Computed values

r²SCAN+rVV10 run on bare TiN(100) surface, full inhibitor layer of butanal (bound by butanal → C4H7O* + ½ H2), grafting density 5.6 molecules/nm², 1.78 nm² simulation cell finished: mean interatomic distance of the O-Ti bonds to the surface = 1.87 Å, mean interatomic distance of the C-Ti bonds to the surface = 2.59 Å, mean net Bader charge of the largest adsorbed fragment per molecule = -0.57 e, change in the cell's dipole moment from the uninhibited surface (positive if its positive end points outward) = -0.85 e Å